{"formula": "antipolar orthorhombic (Pbca) ZrO2 with Y on 12.5% of the cation sites and compensating vacancies on 3.12% of the O sites", "case": "clamped to the polar phase's (001) plane at -2% biaxial strain, in its own lowest orientation, one quasi-random Zr28Y4O62 cell", "xc": "HSE06 on r2SCAN+rVV10 geometries", "remark": "not checked against measurements; a more distorted form of the stress-free polar phase is lower", "energy relative to the polar orthorhombic Pca2_1 film [meV per formula unit]": -41.9}
{"formula": "antipolar Pbca phase of HfO2 with In substituted on 6.25% of the cation sites and 1.56% of the O sites vacant for charge compensation", "case": "clamped to the polar phase's (111) plane at -2% biaxial strain, in its own lowest orientation, one quasi-random Hf30In2O63 cell", "xc": "LDA", "remark": "not checked against measurements", "energy relative to the polar orthorhombic Pca2_1 film [meV per formula unit]": -11.4}
{"formula": "Ba-substituted polar orthorhombic Hf0.5Zr0.5O2 with Ba on 3.12% of cation sites and 1.56% of the O sites vacant to compensate it", "case": "clamped to the polar phase's (111) plane at +1% biaxial strain, in its own lowest orientation, one quasi-random Zr16Hf15BaO63 cell", "xc": "HSE06 on r2SCAN+rVV10 geometries", "remark": "not checked against measurements", "energy relative to the polar orthorhombic Pca2_1 film [meV per formula unit]": 0.0}
{"formula": "Sr-substituted polar orthorhombic HfO2 with Sr on 6.25% of cation sites and 3.12% of the O sites vacant to compensate it", "case": "clamped to the polar phase's (111) plane at 0% biaxial strain, in its own lowest orientation, one quasi-random Hf30Sr2O62 cell", "xc": "r2SCAN", "remark": "not checked against measurements", "energy relative to the polar orthorhombic Pca2_1 film [meV per formula unit]": 0.0}
{"formula": "antipolar orthorhombic Pbca ZrO2 with 3.12% uncompensated O vacancies on the O sites", "case": "clamped to the polar phase's (001) plane at -2% biaxial strain, in its own lowest orientation, Zr32O62 cell", "xc": "r2SCAN+rVV10", "remark": "not checked against measurements", "energy relative to the polar orthorhombic Pca2_1 film [meV per formula unit]": -41.5}
{"formula": "monoclinic (P21/c) Hf0.5Zr0.5O2 with Gd on 12.5% of the cation sites and compensating vacancies on 3.12% of the O sites", "case": "clamped to the polar phase's (001) plane at 0% biaxial strain, in its own lowest orientation, one quasi-random Hf14Zr14Gd4O62 cell", "xc": "HSE06 on r2SCAN+rVV10 geometries", "remark": "not checked against measurements", "energy relative to the polar orthorhombic Pca2_1 film [meV per formula unit]": -26.0}
{"formula": "monoclinic P21/c ZrO2 with 3.12% anion-site N doping and 1.56% of O sites vacant for charge compensation", "case": "clamped to the polar phase's (001) plane at +2% biaxial strain, in its own lowest orientation, Zr32O61N2 cell", "xc": "HSE06 on r2SCAN+rVV10 geometries", "remark": "not checked against measurements", "energy relative to the polar orthorhombic Pca2_1 film [meV per formula unit]": -106.8}
{"formula": "gallium-doped Hf0.5Zr0.5O2, monoclinic P21/c polymorph, 12.5% cation-site substitution, 3.12% of O sites vacant as compensation", "case": "clamped to the polar phase's (111) plane at +2% biaxial strain, in its own lowest orientation, one quasi-random Hf14Zr14Ga4O62 cell", "xc": "HSE06 on r2SCAN+rVV10 geometries", "remark": "not checked against measurements; the polar phase is strongly distorted", "energy relative to the polar orthorhombic Pca2_1 film [meV per formula unit]": 10.1}
{"formula": "non-polar orthorhombic Hf0.5Zr0.5O2 (space group Pbcn) doped with 12.5 cat.% Ti", "case": "clamped to the polar phase's (001) plane at -2% biaxial strain, in its own lowest orientation, one quasi-random Hf14Zr14Ti4O64 cell", "xc": "HSE06 on r2SCAN+rVV10 geometries", "remark": "not checked against measurements", "energy relative to the polar orthorhombic Pca2_1 film [meV per formula unit]": -62.1}
{"formula": "polar orthorhombic (Pca21) Hf0.5Zr0.5O2 with Sr on 3.12% of the cation sites and compensating vacancies on 1.56% of the O sites", "case": "clamped to the polar phase's (001) plane at +3% biaxial strain, in its own lowest orientation, one quasi-random Zr16Hf15SrO63 cell", "xc": "HSE06 on r2SCAN+rVV10 geometries", "remark": "not checked against measurements", "energy relative to the polar orthorhombic Pca2_1 film [meV per formula unit]": -24.6}
{"formula": "HfO2:Y,Ta (6.25 and 6.25 cat%, respectively) in the monoclinic P21/c phase", "case": "clamped to the polar phase's (001) plane at 0% biaxial strain, in its own lowest orientation, one quasi-random Hf28Y2Ta2O64 cell", "xc": "PBEsol", "remark": "not checked against measurements", "energy relative to the polar orthorhombic Pca2_1 film [meV per formula unit]": -47.7}
{"formula": "antipolar orthorhombic (Pbca) HfO2 with Y on 6.25% of the cation sites and compensating vacancies on 1.56% of the O sites", "case": "clamped to the polar phase's (001) plane at +3% biaxial strain, in its own lowest orientation, one quasi-random Hf30Y2O63 cell", "xc": "HSE06 on r2SCAN+rVV10 geometries", "remark": "not checked against measurements", "energy relative to the polar orthorhombic Pca2_1 film [meV per formula unit]": -14.0}
{"formula": "antipolar o-HfO2 (Pbca) with 3.12% anion-site N doping compensated by V_O on 1.56% of O sites", "case": "clamped to the polar phase's (111) plane at 0% biaxial strain, in its own lowest orientation, Hf32O61N2 cell", "xc": "PBEsol", "remark": "not checked against measurements", "energy relative to the polar orthorhombic Pca2_1 film [meV per formula unit]": -13.5}
{"formula": "P42/nmc-phase Hf0.5Zr0.5O2 (tetragonal)", "case": "clamped to the polar phase's (101) plane at -1% biaxial strain, in its own lowest orientation, one quasi-random Hf16Zr16O64 cell", "xc": "HSE06 on r2SCAN+rVV10 geometries", "remark": "the same calculation in r2SCAN+rVV10 missed its lab check", "energy relative to the polar orthorhombic Pca2_1 film [meV per formula unit]": 55.1}
{"formula": "P42/nmc tetragonal HfO2, Gd on 12.5% of cation sites, compensating O vacancies on 3.12% of O sites", "case": "clamped to the polar phase's (111) plane at +2% biaxial strain, in its own lowest orientation, one quasi-random Hf28Gd4O62 cell", "xc": "r2SCAN+rVV10", "remark": "this method missed its lab check; the tetragonal cell is distorted, and is tetragonal only on average", "energy relative to the polar orthorhombic Pca2_1 film [meV per formula unit]": -19.4}
{"formula": "tetragonal (P42/nmc) Hf0.5Zr0.5O2 with Y on 12.5% of the cation sites and compensating vacancies on 3.12% of the O sites", "case": "clamped to the polar phase's (111) plane at +2% biaxial strain, in its own lowest orientation, one quasi-random Hf14Zr14Y4O62 cell", "xc": "r2SCAN", "remark": "the same calculation in r2SCAN+rVV10 missed its lab check; the polar phase is strongly distorted; the tetragonal cell is distorted, and is tetragonal only on average", "energy relative to the polar orthorhombic Pca2_1 film [meV per formula unit]": -21.0}